Computed values

Si2SeS (space group C2) | HISS (remark: doubtful: it includes the strain energy of another functional's geometry) | excess enthalpy over a mechanical mixture of C2/m SiS and C2/m SiSe: 0.787 meV per atom